DFT results

r2SCAN+rVV10 run on WF6 adsorbed on bare Ru(0001), coverage 0.99 per nm², intact finished: deformation energy of the surface = 0.15 eV, deformation energy of the adsorbate = 5.07 eV, interaction energy of the deformed adsorbate and surface = -6.51 eV, nonlocal dispersion term of the adsorption energy = -0.61 eV
r2SCAN+rVV10 run on Ru(EtCp)2 adsorbed on amorphous SiO2 with 2.1 OSiMe3 and 2.1 OH per nm², molecular adsorption, coverage 0.69 nm⁻² (remark: one small patch, and a learned potential made the glass) finished: deformation energy of the surface = 0.30 eV, deformation energy of the adsorbate = 0.06 eV, interaction energy of the deformed adsorbate and surface = -1.19 eV, nonlocal dispersion term of the adsorption energy = -0.65 eV
r2SCAN+rVV10 run on Co(CO)3(NO) adsorbed on H-terminated Si(100)-(2×1) with one H per dimer atom, molecular adsorption, coverage 0.85 nm⁻² (remark: at best metastable, as a reacted form is lower in r2SCAN+rVV10) finished: deformation energy of the surface = 0.01 eV, deformation energy of the adsorbate = 0.01 eV, interaction energy of the deformed adsorbate and surface = -0.34 eV, nonlocal dispersion term of the adsorption energy = -0.28 eV
r2SCAN+rVV10 run on TiF4 on the bare iridium (111) surface, molecular adsorption, coverage 0.98 nm⁻² finished: deformation energy of the surface = 0.11 eV, deformation energy of the adsorbate = 3.26 eV, interaction energy of the deformed adsorbate and surface = -3.96 eV, nonlocal dispersion term of the adsorption energy = -0.45 eV, zero-point energy change on adsorption = 0.01 eV, highest harmonic wavenumber of the adsorbate = 712 cm-1
r2SCAN+rVV10 run on SiMe3F adsorbed on bare Cu(111), molecular adsorption, coverage 1.14 nm⁻² finished: deformation energy of the surface = 0.01 eV, deformation energy of the adsorbate = 0.02 eV, interaction energy of the deformed adsorbate and surface = -0.51 eV, nonlocal dispersion term of the adsorption energy = -0.34 eV
r2SCAN+rVV10 run on MeCHO adsorbed on bare α-MoO3(010), molecular adsorption, coverage 0.77 nm⁻² (remark: at best metastable, as a reacted form is lower in r2SCAN+rVV10) finished: deformation energy of the surface = 0.07 eV, deformation energy of the adsorbate = 0.01 eV, interaction energy of the deformed adsorbate and surface = -0.58 eV, nonlocal dispersion term of the adsorption energy = -0.22 eV
r2SCAN+rVV10 run on atomic O adsorbed on fluorinated wurtzite ZnO(10-10), with 11.9 F per nm², coverage of 0.75 nm⁻² (remark: the surface is metastable, as it has a lower form; a bond of the surface opens) finished: deformation energy of the surface = 1.71 eV, interaction energy of the deformed adsorbate and surface = -3.81 eV, nonlocal dispersion term of the adsorption energy = -0.11 eV, zero-point energy change on adsorption = 0.08 eV, highest harmonic wavenumber of the adsorbate = 852 cm-1
r2SCAN+rVV10 run on CH4 adsorbate on the (110) face of fluorinated rutile SnO2, 4.7 terminal F/nm² and 4.7 bridging F/nm², molecular adsorption, coverage 0.78 nm⁻² finished: deformation energy of the surface = 0.00 eV, deformation energy of the adsorbate = 0.00 eV, interaction energy of the deformed adsorbate and surface = -0.17 eV, nonlocal dispersion term of the adsorption energy = -0.11 eV, zero-point energy change on adsorption = 0.03 eV, highest harmonic wavenumber of the adsorbate = 3150 cm-1
r2SCAN+rVV10 run on HCl/β-Si3N4(0001) adsorption system with site densities of 6.0 per nm² for NH2 and 6.0 per nm² for NH, molecular adsorption, coverage 0.67 nm⁻² (remark: at best metastable, as a reacted form is lower in r2SCAN+rVV10) finished: deformation energy of the surface = 0.00 eV, deformation energy of the adsorbate = 0.00 eV, interaction energy of the deformed adsorbate and surface = -0.14 eV, nonlocal dispersion term of the adsorption energy = -0.08 eV, zero-point energy change on adsorption = 0.03 eV, highest harmonic wavenumber of the adsorbate = 2949 cm-1
r2SCAN+rVV10 run on Mo(C6H6)2/hydroxylated α-Al2O3(0001), bridging OH density 15.3 nm⁻², molecular adsorption, coverage 0.73 nm⁻² finished: deformation energy of the surface = 0.03 eV, deformation energy of the adsorbate = 0.02 eV, interaction energy of the deformed adsorbate and surface = -0.90 eV, nonlocal dispersion term of the adsorption energy = -0.48 eV
r2SCAN+rVV10 run on acetic acid adsorbed on bare C54-TiSi2(001), coverage 0.64 per nm², intact (remark: the thin slab distorts; the surface is metastable, as it has a lower form) finished: deformation energy of the surface = 0.19 eV, deformation energy of the adsorbate = 3.71 eV, interaction energy of the deformed adsorbate and surface = -6.14 eV, nonlocal dispersion term of the adsorption energy = -0.34 eV
r2SCAN+rVV10 run on NH2 adsorbed on GaN(0001), with NH2 on three in four of the top Ga atoms and NH3 on the rest, molecular adsorption, coverage 0.95 nm⁻² (remark: the slab has an unscreened polarization field) finished: deformation energy of the surface = 0.05 eV, deformation energy of the adsorbate = 0.00 eV, interaction energy of the deformed adsorbate and surface = -0.32 eV, nonlocal dispersion term of the adsorption energy = -0.09 eV, zero-point energy change on adsorption = 0.08 eV, highest harmonic wavenumber of the adsorbate = 3456 cm-1
r2SCAN+rVV10 run on WCl6 adsorbed on the hydroxylated anatase TiO2 (001) surface (4.7 terminal OH nm⁻²), molecular adsorption, coverage 0.78 nm⁻² (remark: the real surface's reconstruction is left out) finished: deformation energy of the surface = 0.02 eV, deformation energy of the adsorbate = 0.02 eV, interaction energy of the deformed adsorbate and surface = -0.60 eV, nonlocal dispersion term of the adsorption energy = -0.40 eV
r2SCAN+rVV10 run on SiH2(NHtBu)2 adsorbed on Si0.5Ge0.5(100)-(2×1), with one H on each dimer atom, coverage 0.41 per nm², intact (remark: one random arrangement of the alloy) finished: deformation energy of the surface = 0.01 eV, deformation energy of the adsorbate = 0.01 eV, interaction energy of the deformed adsorbate and surface = -0.54 eV, nonlocal dispersion term of the adsorption energy = -0.43 eV
r2SCAN+rVV10 run on CH4 on clean GaAs(110), molecular adsorption, coverage 0.74 nm⁻² finished: deformation energy of the surface = 0.00 eV, deformation energy of the adsorbate = 0.00 eV, interaction energy of the deformed adsorbate and surface = -0.19 eV, nonlocal dispersion term of the adsorption energy = -0.11 eV, zero-point energy change on adsorption = 0.02 eV, highest harmonic wavenumber of the adsorbate = 3144 cm-1
r2SCAN+rVV10 run on SiH2(NEt2)2 adsorbed on TiN(111), with a full layer of O in the places of the next N, and H on one O in three, molecular adsorption, coverage 0.62 nm⁻² (remark: an idealized termination; at best metastable, as a reacted form is lower in r2SCAN+rVV10) finished: deformation energy of the surface = 0.21 eV, deformation energy of the adsorbate = 0.31 eV, interaction energy of the deformed adsorbate and surface = -1.65 eV, nonlocal dispersion term of the adsorption energy = -0.70 eV
r2SCAN+rVV10 run on pyridine adsorbed on fluorinated monoclinic ZrO2(-111), with 18.0 F per nm², molecular adsorption, coverage 0.75 nm⁻² (remark: the surface is metastable, as it has a lower form; a bond of the surface opens) finished: deformation energy of the surface = 0.63 eV, deformation energy of the adsorbate = 0.03 eV, interaction energy of the deformed adsorbate and surface = -2.05 eV, nonlocal dispersion term of the adsorption energy = -0.38 eV
r2SCAN+rVV10 run on trisilylamine adsorbed on hydroxylated monoclinic HfO2(-111), with 2.3 terminal OH and 2.3 bridging OH per nm², molecular adsorption, coverage 0.76 nm⁻² finished: deformation energy of the surface = 0.96 eV, deformation energy of the adsorbate = 2.41 eV, interaction energy of the deformed adsorbate and surface = -4.73 eV, nonlocal dispersion term of the adsorption energy = -0.64 eV
r2SCAN+rVV10 run on B2H6 on an initially clean, non-crystalline InGaZnO4 surface, molecular adsorption, coverage 0.86 nm⁻² (remark: one small patch, and a learned potential made the glass; at best metastable, as a reacted form is lower in r2SCAN+rVV10) finished: deformation energy of the surface = 0.09 eV, deformation energy of the adsorbate = 0.08 eV, interaction energy of the deformed adsorbate and surface = -0.94 eV, nonlocal dispersion term of the adsorption energy = -0.20 eV
r2SCAN+rVV10 run on RuCp2 adsorbed on Ge(100)-(2×1), with one H on each dimer atom, molecular adsorption, coverage 0.78 nm⁻² finished: deformation energy of the surface = 0.00 eV, deformation energy of the adsorbate = 0.00 eV, interaction energy of the deformed adsorbate and surface = -0.55 eV, nonlocal dispersion term of the adsorption energy = -0.43 eV
r2SCAN+rVV10 run on trifluoroacetylacetone (enol) adsorbed on bare CoSi2(111), ending in a Si-Co-Si trilayer, molecular adsorption, coverage 0.91 nm⁻² (remark: distant slab atoms move, so it may depend on the cell's size) finished: deformation energy of the surface = 0.89 eV, deformation energy of the adsorbate = 3.15 eV, interaction energy of the deformed adsorbate and surface = -5.73 eV, nonlocal dispersion term of the adsorption energy = -0.63 eV
r2SCAN+rVV10 run on CH3F on the bare rhodium (111) surface, molecular adsorption, coverage 1.01 nm⁻² finished: deformation energy of the surface = 0.01 eV, deformation energy of the adsorbate = 0.01 eV, interaction energy of the deformed adsorbate and surface = -0.40 eV, nonlocal dispersion term of the adsorption energy = -0.19 eV, zero-point energy change on adsorption = 0.02 eV, highest harmonic wavenumber of the adsorbate = 3133 cm-1
r2SCAN+rVV10 run on CO2 on clean RuAl(110), molecular adsorption, coverage 1.00 nm⁻² finished: deformation energy of the surface = 0.22 eV, deformation energy of the adsorbate = 1.78 eV, interaction energy of the deformed adsorbate and surface = -2.80 eV, nonlocal dispersion term of the adsorption energy = -0.21 eV, zero-point energy change on adsorption = -0.01 eV, highest harmonic wavenumber of the adsorbate = 1710 cm-1
r2SCAN+rVV10 run on SiH2(NEt2)2 adsorbed on bare Mo(110), molecular adsorption, coverage 0.65 nm⁻² (remark: at best metastable, as a reacted form is lower in r2SCAN+rVV10) finished: deformation energy of the surface = 0.29 eV, deformation energy of the adsorbate = 1.97 eV, interaction energy of the deformed adsorbate and surface = -6.01 eV, nonlocal dispersion term of the adsorption energy = -1.04 eV
r2SCAN+rVV10 run on Ru(EtCp)2 adsorbed on bare Ta(110), molecular adsorption, coverage 0.81 nm⁻² (remark: partly dissociated, with a bond stretched by over 18%; at best metastable, as a reacted form is lower in r2SCAN+rVV10) finished: deformation energy of the surface = 0.44 eV, deformation energy of the adsorbate = 6.92 eV, interaction energy of the deformed adsorbate and surface = -10.75 eV, nonlocal dispersion term of the adsorption energy = -1.26 eV
r2SCAN+rVV10 run on ZrCl4 adsorbed on bare bixbyite Y2O3(111), coverage 0.52 per nm², intact finished: deformation energy of the surface = 1.82 eV, deformation energy of the adsorbate = 2.45 eV, interaction energy of the deformed adsorbate and surface = -8.18 eV, nonlocal dispersion term of the adsorption energy = -0.51 eV, zero-point energy change on adsorption = 0.02 eV, highest harmonic wavenumber of the adsorbate = 713 cm-1
r2SCAN+rVV10 run on Mo(NMe2)4 adsorbed on diamond(100)-(2×1), with one H on each dimer atom, molecular adsorption, coverage 0.99 nm⁻² finished: deformation energy of the surface = 0.00 eV, deformation energy of the adsorbate = 0.00 eV, interaction energy of the deformed adsorbate and surface = -0.59 eV, nonlocal dispersion term of the adsorption energy = -0.53 eV
r2SCAN+rVV10 run on NH3 adsorbed on bare cubic TaN(100), distorted, coverage 0.65 per nm², intact (remark: the thin slab distorts; the surface is metastable, as it has a lower form) finished: deformation energy of the surface = 0.09 eV, deformation energy of the adsorbate = 0.01 eV, interaction energy of the deformed adsorbate and surface = -1.50 eV, nonlocal dispersion term of the adsorption energy = -0.19 eV, zero-point energy change on adsorption = 0.11 eV, highest harmonic wavenumber of the adsorbate = 3528 cm-1